DFT results

tetragonal ordered BeTe$_{0.5}$S$_{0.5}$ (I$\bar{4}$2d, no. 122), at 300 K by r²SCAN => median free path (heat carriers) 360 nm, median speed (heat carriers) 3.2 km/s, median lifetime (heat carriers) 110 ps
CaMnOS (Cmc21), at 300 K by r²SCAN => median free path (heat carriers) 25 nm, median speed (heat carriers) 2.7 km/s, median lifetime (heat carriers) 8.4 ps
trigonal SmCrTeO$_6$ (P$\bar{3}$1c, no. 163) by r2SCAN+U => mean phonon frequency (Sm) 123 cm-1, mean phonon frequency (Cr) 330 cm-1, mean phonon frequency (Te) 261 cm-1, mean phonon frequency (O) 466 cm-1
tetragonal zinc gallium telluride (I$\bar{4}$2m, no. 121), at 300 K by r2SCAN+rVV10 => lattice thermal conductivity within one 100 nm grain (a) 4.1 W/(m K), lattice thermal conductivity within one 100 nm grain (b) 4.1 W/(m K), lattice thermal conductivity within one 100 nm grain (c) 2.7 W/(m K)
orthorhombic indium oxybromide (Pmmn, no. 59), holes by HSE06 + spin-orbit coupling => Seebeck coefficient at 900 K (doping 1e+18 per cm³) 772 μV/K, Seebeck coefficient at 900 K (doping 1e+19 per cm³) 574 μV/K, Seebeck coefficient at 900 K (doping 1e+20 per cm³) 377 μV/K, Seebeck coefficient at 900 K (doping 1e+21 per cm³) 194 μV/K
tetragonal strontium gold fluoride SrAu$_2$F$_8$ (I422, no. 97), electron carriers by r2SCAN + spin-orbit coupling => highest power factor over relaxation time (300 K) 12 ×10¹⁰ W/(m K² s), highest power factor over relaxation time (600 K) 15 ×10¹⁰ W/(m K² s), highest power factor over relaxation time (900 K) 14 ×10¹⁰ W/(m K² s)
rhombohedral Bi$_6$SeO$_{12}$ (R$\bar{3}$, no. 148), holes by r2SCAN + spin-orbit coupling => Seebeck coefficient at 900 K (doping 1e+18 per cm³) 784 μV/K, Seebeck coefficient at 900 K (doping 1e+19 per cm³) 586 μV/K, Seebeck coefficient at 900 K (doping 1e+20 per cm³) 388 μV/K, Seebeck coefficient at 900 K (doping 1e+21 per cm³) 192 μV/K
CsCl-type RhZn by r²SCAN => highest phonon energy 32 meV
monoclinic barium tantalum nitride BaTa$_2$N$_4$ (Cc, no. 9), electron carriers by HSE06 + spin-orbit coupling => highest power factor over relaxation time (300 K) 13 ×10¹⁰ W/(m K² s), highest power factor over relaxation time (600 K) 26 ×10¹⁰ W/(m K² s), highest power factor over relaxation time (900 K) 31 ×10¹⁰ W/(m K² s)
tetragonal scandium cobalt aluminum silicide Sc$_2$CoAl$_4$Si$_2$ (I4/mmm, no. 139) by r²SCAN => resistivity rise at 300 K 0.40 % per K, resistivity at 77 K 1.7 μΩ cm, resistivity of 8nm wire along best of three axes at 300 K 34 μΩ cm, current weighted mean free path at 300 K 14 nm, Drude lifetime at 300 K 26 fs, electronic thermal conductivity by Wiedemann Franz at 300 K 36 W/(m K)
orthorhombic La$_4$N$_2$S$_3$ (Pnnm, no. 58) by r²SCAN => percent change of axes for 1 percent of volume (a) 1.06, percent change of axes for 1 percent of volume (b) -0.07, percent change of axes for 1 percent of volume (c) 0.01
orthorhombic ordered Hg$_{0.5}$Zn$_{0.5}$Te (Pmn2$_1$, no. 31) by r2SCAN+rVV10 => highest phonon frequency 193 cm-1, highest longitudinal phonon frequency at gamma 193 cm-1, mean phonon frequency 105 cm-1, Debye temperature of the mean phonon frequency 202 K, widest phonon gap 16 cm-1, zero point energy 19.6 meV/atom